Formula; Method; Remark; Result
a-Al0.51Si0.49O0.82N0.62; r2SCAN with HSE06's shift; a learned potential made the glass; "calculated Tauc band gap 5.03 eV; n at 633 nm 1.792"
a-Ge25S25Te50; r2SCAN with HSE06's shift; "a learned potential made the glass; this method failed a lab check: Tauc gap, between like materials"; calculated Tauc band gap 0.787 eV
a-Al2O3-La2O3-Nb2O5 (molar ratio 61:27:12); r2SCAN with HSE06's shift; a learned potential made the glass; "calculated Tauc band gap 4.67 eV; n at 633 nm 1.884"
a-S44Te39Ge11Si6; r2SCAN with HSE06's shift; "a learned potential made the glass; this method failed a lab check: Tauc gap, between like materials"; calculated Tauc band gap 0.971 eV
a-Si0.51Al0.49O0.77N0.66; r2SCAN with HSE06's shift; a learned potential made the glass; "calculated Tauc band gap 5.13 eV; n at 633 nm 1.820"
amorphous Si56Y30Al14 oxynitride with 50% N; r2SCAN with HSE06's shift; a learned potential made the glass; "calculated Tauc band gap 4.49 eV; n at 633 nm 1.955"
a-Si0.69Al0.31O0.74N0.74; r2SCAN with HSE06's shift; a learned potential made the glass; "calculated Tauc band gap 5.10 eV; n at 633 nm 1.828"
a-Si0.83B0.17O1.17N0.5; r2SCAN with HSE06's shift; a learned potential made the glass; "calculated Tauc band gap 5.66 eV; n at 633 nm 1.634"